DFT results

Q: What does DFT (r2SCAN) give for SrF2 (space group Fm-3m) (fluorite structure, uniaxial tension along [111], all other stress components relaxed)?
A: The d(Sr–F) of the most stretched bond at tensile strain ε = 12.5% is 2.797 Å, the d(Sr–F) of the most stretched bond at tensile strain ε = 15% is 2.872 Å, the d(Sr–F) of the most stretched bond at tensile strain ε = 17.5% is 2.950 Å and the d(Sr–F) of the most stretched bond at tensile strain ε = 20% is 3.030 Å.